tetragonal NbO₂ (I4/mmm) / r2SCAN+rVV10 / largest atomic moment: 0.34 μB / magnetisation: 0.00 T / size of the spin polarisation at Fermi level: 0.00 % / lead of parallel spins over the best other order: -8 meV per magnetic atom
tetragonal Be₃MnS₄ (I4̄2m) / r2SCAN / largest atomic moment: 4.12 μB / magnetisation: 0.00 T / lead of parallel spins over the best other order: -10 meV per magnetic atom
monoclinic Nd₃Ni₂TaO₉ (P2₁/c) / r2SCAN+U (remark: 4f moments left out) / largest atomic moment: 1.66 μB / magnetisation: 0.00 T / lead of parallel spins over the best other order: -58.6 meV per magnetic atom
trigonal Mn₃Ni₂Rh (P3̄m1) / r2SCAN / largest atomic moment: 3.80 μB / magnetisation: 2.09 T / size of the spin polarisation at Fermi level: 98 % / lead of parallel spins over the best other order: 79 meV per magnetic atom
MnPdPt2O6 (Cmmm) / r2SCAN+U / largest atomic moment: 4.28 μB / magnetisation: 0.00 T / lead of parallel spins over the best other order: -14 meV per magnetic atom
trigonal Sc₂Mg₆N (P3̄m1) / r2SCAN / largest atomic moment: 0.28 μB / magnetisation: 0.00 T / size of the spin polarisation at Fermi level: 0.00 % / lead of parallel spins over the best other order: -10 meV per magnetic atom
alpha-MnSe (Fm3̄m) / r2SCAN / largest atomic moment: 4.37 μB / magnetisation: 0.00 T / lead of parallel spins over the best other order: -94 meV per magnetic atom
trigonal KMoO₂F (P3₁21) / r2SCAN+rVV10 / largest atomic moment: 1.10 μB / magnetisation: 0.00 T / size of the spin polarisation at Fermi level: 86 % / lead of parallel spins over the best other order: -93 meV per magnetic atom
monoclinic Ag₂BiNi₂V₂O₈(AsO₄) (Cc) / r2SCAN+U / largest atomic moment: 1.71 μB / magnetisation: 0.00 T / lead of parallel spins over the best other order: -7 meV per magnetic atom
Cs3MoO4 (P21/m) / r2SCAN+U / largest atomic moment: 0.41 μB / magnetisation: 0.00 T / lead of parallel spins over the best other order: -1 meV per magnetic atom
orthorhombic CsFe₂Te₂ (Cmmm) / r2SCAN (remark: the magnetic order is undecided) / largest atomic moment: 3.11 μB / magnetisation: 0.00 T
monoclinic Mn₃ClF₅ (Cm) / r2SCANh / largest atomic moment: 4.24 μB / magnetisation: 0.45 T / lead of parallel spins over the best other order: -14 meV per magnetic atom
hexagonal Hf₅Zr₃Ti (P6̄2m) / r2SCAN (remark: the magnetic order is undecided) / largest atomic moment: 0.36 μB / magnetisation: 0.01 T / size of the spin polarisation at Fermi level: 4 % / lead of parallel spins over the best other order: 2 meV per magnetic atom
orthorhombic YFeO₃ / r2SCAN+U / largest atomic moment: 3.94 μB / magnetisation: 0.00 T / lead of parallel spins over the best other order: -206 meV per magnetic atom; vs measured: saturation magnetisation = 0.0106 T (orthoferrite (perovskite), 298 K, weak net moment of canted antiferromagnet)
tetragonal MnFeIrSi (P4/nmm) / r2SCAN (remark: the magnetic order is undecided) / largest atomic moment: 3.22 μB / magnetisation: 0.00 T / size of the spin polarisation at Fermi level: 0.00 % / lead of parallel spins over the best other order: -2 meV per magnetic atom
cubic Ti₃In (Pm3̄n) / r2SCAN (remark: the magnetic order is undecided) / largest atomic moment: 0.63 μB / magnetisation: 0.00 T / size of the spin polarisation at Fermi level: 0.00 % / lead of parallel spins over the best other order: -4 meV per magnetic atom